* the gas-phase oxidative addition RhCl3 + Si2H6 → Rh(SiH3)2Cl3: transition-state theory with Eckart tunneling on ωB97M-V//ωB97X-D3(BJ) (remark: this method missed its lab check on rates; in ωB97M-V at 300 °C it's limited by collisions, so only an upper bound; a ground state's spin is unsure; one step's saddle wasn't found in DFT; needs a change of spin, so may be far slower; overstated, as the saddle lies below the reactants; may be far slower at low pressure; a path in another spin may be far faster) log10 of the fraction of collisions that react via the triplet pathway at 100 °C in the high-pressure limit 0.0, log10 of the fraction of collisions that react via the triplet pathway at 200 °C in the high-pressure limit 0.0, log10 of the fraction of collisions that react via the triplet pathway at 300 °C in the high-pressure limit 0.0, log10 of the fraction of collisions that react via the triplet pathway at 400 °C in the high-pressure limit -0.1
* B(CH<sub>3</sub>)<sub>2</sub>(N(CH<sub>3</sub>)<sub>2</sub>) + SiH<sub>3</sub>CH<sub>3</sub> product channel of the gas-phase B(CH<sub>3</sub>)<sub>3</sub> + SiH<sub>3</sub>N(CH<sub>3</sub>)<sub>2</sub> reaction: transition-state theory with Eckart tunneling on ωB97M-V//ωB97X-D3(BJ) (remark: not checked against measurements) log₁₀ reaction probability per collision (100 °C, high-pressure limit) -19.9, log₁₀ reaction probability per collision (200 °C, high-pressure limit) -17.3, log₁₀ reaction probability per collision (300 °C, high-pressure limit) -15.5, log₁₀ reaction probability per collision (400 °C, high-pressure limit) -14.2
* oxidative addition reaction MoI<sub>4</sub> + CH<sub>4</sub> → MoH(CH<sub>3</sub>)I<sub>4</sub> in the gas phase: transition-state theory with Eckart tunneling on ωB97M-V//ωB97X-D3(BJ) (remark: this method missed its lab check on rates; needs a change of spin, so may be far slower; may be far slower at low pressure; a path in another spin may be far faster) decadic logarithm of the fraction of reactive collisions for the singlet pathway in the infinite-pressure limit at 100 °C -34.6, decadic logarithm of the fraction of reactive collisions for the singlet pathway in the infinite-pressure limit at 200 °C -28.1, decadic logarithm of the fraction of reactive collisions for the singlet pathway in the infinite-pressure limit at 300 °C -23.7, decadic logarithm of the fraction of reactive collisions for the singlet pathway in the infinite-pressure limit at 400 °C -20.7
* gas-phase conversion of BBr<sub>3</sub> to BBr<sub>2</sub>NHC(CH<sub>3</sub>)<sub>3</sub> via protonolysis by (CH<sub>3</sub>)<sub>3</sub>CNH<sub>2</sub> with release of HBr: transition-state theory with Eckart tunneling on ωB97M-V//ωB97X-D3(BJ) (remark: this method missed its lab check on rates; overstated, as the saddle lies below the reactants) log₁₀ reaction probability per collision (100 °C, high-pressure limit) -3.5, log₁₀ reaction probability per collision (200 °C, high-pressure limit) -4.1, log₁₀ reaction probability per collision (300 °C, high-pressure limit) -4.5, log₁₀ reaction probability per collision (400 °C, high-pressure limit) -4.7
* the gas-phase ligand exchange MoO(CH3)3Cl + Al(CH3)3 → MoO(CH3)4 + Al(CH3)2Cl: transition-state theory with Eckart tunneling on ωB97M-V//ωB97X-D3(BJ) (remark: not checked against measurements; a lower saddle may exist; overstated, as the saddle lies below the reactants) log₁₀ reaction probability per collision (100 °C, high-pressure limit) -3.3, log₁₀ reaction probability per collision (200 °C, high-pressure limit) -3.9, log₁₀ reaction probability per collision (300 °C, high-pressure limit) -4.2, log₁₀ reaction probability per collision (400 °C, high-pressure limit) -4.5
* vapor-phase silylation Pt(acac)2 + SiHCl<sub>3</sub> → Pt(SiCl<sub>3</sub>)(acac) + Hacac, Hacac: acetylacetone (enol), acac: acetylacetonate: transition-state theory with Eckart tunneling on ωB97M-V//ωB97X-D3(BJ) (remark: not checked against measurements) log₁₀ reaction probability per collision (100 °C, high-pressure limit) -20.0, log₁₀ reaction probability per collision (200 °C, high-pressure limit) -16.9, log₁₀ reaction probability per collision (300 °C, high-pressure limit) -14.9, log₁₀ reaction probability per collision (400 °C, high-pressure limit) -13.5
* gas-phase reaction Mo(cyclo[CH2CHCHCHCHCHCH])(CO)2 + Si(CH3)(OSiH3)3 → Mo(cyclo[CH2CHCHCHCHCHCH])(Si(OSiH3)3)(CH3)(CO)2, second reactant: a molecular model of a methyl; surface modeled: a low-k organosilicate: transition-state theory with Eckart tunneling on ωB97M-V//ωB97X-D3(BJ) (remark: not checked against measurements) log₁₀ reaction probability per collision (100 °C, high-pressure limit) -10.8, log₁₀ reaction probability per collision (200 °C, high-pressure limit) -10.3, log₁₀ reaction probability per collision (300 °C, high-pressure limit) -9.9, log₁₀ reaction probability per collision (400 °C, high-pressure limit) -9.6
* gas-phase ligand-exchange reaction NbF<sub>5</sub> + BBr<sub>3</sub> → NbBrF<sub>4</sub> + BBr<sub>2</sub>F: transition-state theory with Eckart tunneling on ωB97M-V//ωB97X-D3(BJ) (remark: not checked against measurements; overstated, as the saddle lies below the reactants) log₁₀ reaction probability per collision (100 °C, high-pressure limit) -4.7, log₁₀ reaction probability per collision (200 °C, high-pressure limit) -4.8, log₁₀ reaction probability per collision (300 °C, high-pressure limit) -4.9, log₁₀ reaction probability per collision (400 °C, high-pressure limit) -4.9